gas-phase reaction of RhF6 with HN(CH3)2 to form Rh(N(CH3)2)F5 by proton transfer and HF elimination
functional: ωB97X-D3(BJ)
remark: spin-contaminated
d(Rh–N) of the new bond in the first product: 1.96 Å
Mayer bond order of the first product's new rhodium–nitrogen bond: 0.70
Hirshfeld charge of Rh in the first product: 0.86 e